First-principles data

[DFT-r2SCAN] ScY(100) (Pmma), ScY termination above ScY: direction-averaged surface stress (tensile positive) = 0.8 N/m
[r2SCAN with HSE06 band edges] Pr5Si2O17Se3F (P-1), Mg replacing Pr (Mg_Pr), site 2i at 0.31 0.92 0.14, in the growth that favours it most: defect formation energy ΔHD,q (q = +3, EF = EV) = -0.33 eV, defect formation energy ΔHD,q (q = 0, EF = EV) = 2.24 eV, defect formation energy ΔHD,q (q = -1, EF = EV) = 3.63 eV